CaBa5Si12 (space group C2/m), dopants on mutually distant sites by r2SCAN+SOC → electronic density of states near the Fermi level (within about 0.4 eV) 0.502 states/eV per atom
TaHf2SSe5 (space group P3m1), neutral Se monovacancy (site 5 of 5), simulation box of 36 atoms by HSE12s → electronic density of states near the Fermi level (within about 0.4 eV) 0.294 states/eV per atom
W3NbS7Se (space group Cm), Sb replacing S (site 4 of 7), 1 out of 14 by r2SCAN+D3(BJ) → electronic density of states near the Fermi level (within about 0.4 eV) 0.264 states/eV per atom
ordered Zr0.75Ti0.25Sb0.5As0.5 (space group P3m1), Hf replacing Zr (site 2 of 3), 1 out of 12 by MS-PBEl → electronic density of states near the Fermi level (within about 0.4 eV) 0.345 states/eV per atom
Pd2GdSi2 (space group Fmmm) by BLYP+U → electronic density of states near the Fermi level (within about 0.4 eV) 0.503 states/eV per atom, spin polarization around the Fermi energy -4.69 %, largest on-site spin moment 6.900 Bohr magnetons
La4Si3 (space group I-43d), Ca replacing La, dopant: Ca, 12.5% by MS0 → electronic density of states near the Fermi level (within about 0.4 eV) 0.641 states/eV per atom
Ti4C3O (space group Cmmm), Ge replacing C (site 2 of 2), 1 out of 12 by DFT (r2SCAN) → electronic density of states near the Fermi level (within about 0.4 eV) 0.337 states/eV per atom
Pt2B (space group P6_3/mmc), Co replacing Pt, 1 out of 16 by AM05 → electronic density of states near the Fermi level (within about 0.4 eV) 0.567 states/eV per atom, spin polarization around the Fermi energy -14.89 %, largest on-site spin moment 1.367 Bohr magnetons
Y3Si4 (space group Cmcm) by DFT (r2SCAN) → electronic density of states near the Fermi level (within about 0.4 eV) 0.337 states/eV per atom
AlCuCaBa (space group R3m), neutral Ca-on-Ba antisite, simulation box of 28 atoms by rev-vdW-DF2 → electronic density of states near the Fermi level (within about 0.4 eV) 0.909 states/eV per atom
ZnZr3P (space group Cmcm) by BLYP → electronic density of states near the Fermi level (within about 0.4 eV) 0.742 states/eV per atom
ZnNi6Mn (space group P-6m2), neutral H interstitial defect, simulation box of 24 atoms by hybrid DFT (HSE06) → electronic density of states near the Fermi level (within about 0.4 eV) 0.289 states/eV per atom, spin polarization around the Fermi energy -25.94 %, total magnetic moment per cell 23.03 Bohr magnetons, largest on-site spin moment 3.943 Bohr magnetons
Ti6N5 (space group C2/m), neutral N monovacancy (site 1 of 3), simulation box of 33 atoms by DFT (LDA) → electronic density of states near the Fermi level (within about 0.4 eV) 0.432 states/eV per atom
GaNi2Ca2C (space group Immm), neutral Ca self-interstitial, simulation box of 24 atoms by mBEEF → electronic density of states near the Fermi level (within about 0.4 eV) 0.415 states/eV per atom
ordered Ta0.25Nb0.75As0.5P0.5 (space group C2) by rev-vdW-DF2 → electronic density of states near the Fermi level (within about 0.4 eV) 0.262 states/eV per atom
Cu2Sr3O5 (space group Immm), N replacing O (site 2 of 3), 1 out of 25 by DFT (PBEsol) → electronic density of states near the Fermi level (within about 0.4 eV) 0.251 states/eV per atom
AlNiCoTa (space group F-43m), Zr replacing Ta, 1 out of 8 by DFT (LDA) → electronic density of states near the Fermi level (within about 0.4 eV) 0.873 states/eV per atom, total magnetic moment per cell 0.009 Bohr magnetons, largest on-site spin moment 0.002 Bohr magnetons
Pd2Ca5Ge (space group Fmmm) by hybrid DFT (HSE06) → electronic density of states near the Fermi level (within about 0.4 eV) 0.436 states/eV per atom
MgHfPtZn (space group F-43m), neutral Hf-on-Pt antisite, 32-atom cell by DFT (r2SCAN) → electronic density of states near the Fermi level (within about 0.4 eV) 0.555 states/eV per atom
AgNi2Ti2 (space group P4/mbm), Ta replacing Ti, 1 out of 12 by GAM → electronic density of states near the Fermi level (within about 0.4 eV) 1.048 states/eV per atom
W2C (space group P-31m) by DFT (r2SCAN) → electronic density of states near the Fermi level (within about 0.4 eV) 0.528 states/eV per atom
In3Te4 (space group R-3m), Ga replacing In (site 1 of 2), 1 out of 12 by optPBE-vdW → electronic density of states near the Fermi level (within about 0.4 eV) 0.307 states/eV per atom
In3Ir (space group P4_2/mnm), Tl replacing In (2-fold site), 1 out of 24 by hybrid DFT (HSE06) → electronic density of states near the Fermi level (within about 0.4 eV) 0.208 states/eV per atom
ordered BaMg2In1.5Ga0.5 (space group P-4m2), neutral B interstitial defect, simulation box of 30 atoms by hybrid DFT (HSE06) → electronic density of states near the Fermi level (within about 0.4 eV) 0.467 states/eV per atom
CoMn2Fe6 (space group R-3) by vdW-DF2 → electronic density of states near the Fermi level (within about 0.4 eV) 1.014 states/eV per atom, spin polarization around the Fermi energy 32.41 %, largest on-site spin moment 2.152 Bohr magnetons
La6IrP2Se3 (space group P-1), neutral La interstitial, 36-atom cell by SOGGA → electronic density of states near the Fermi level (within about 0.4 eV) 0.517 states/eV per atom
ordered La3In0.75Al0.25 (space group P4/mmm), Sr replacing La (site 3 of 5), 1 out of 24 by DFT (r2SCAN) → electronic density of states near the Fermi level (within about 0.4 eV) 1.142 states/eV per atom
ReMo2WSe8 (space group Pm) by rVV10 → electronic density of states near the Fermi level (within about 0.4 eV) 0.517 states/eV per atom, G_Hill 25.74 GPa, VRH Young's modulus 63.88 GPa, Poisson's ratio from the Hill-averaged bulk and shear moduli 0.241
HfTaVC2 (space group R3m), neutral Ta-on-Hf antisite, 35-atom cell by hybrid DFT (HSE06) → electronic density of states near the Fermi level (within about 0.4 eV) 0.221 states/eV per atom
V3Si5Ge (space group C2) by DFT (PBEsol) → electronic density of states near the Fermi level (within about 0.4 eV) 0.480 states/eV per atom, enthalpy of mixing ΔH_mix from the P6422 end members VSi2 and VGe2 15.14 meV per atom
MoTaS4 (space group Pc) by rVV10 → electronic density of states near the Fermi level (within about 0.4 eV) 0.502 states/eV per atom, G_Hill 32.82 GPa, VRH Young's modulus 82.34 GPa, Poisson's ratio from the Hill-averaged bulk and shear moduli 0.254
HfNb2Al2 (space group P4/mbm) by DFT (LDA) → electronic density of states near the Fermi level (within about 0.4 eV) 0.677 states/eV per atom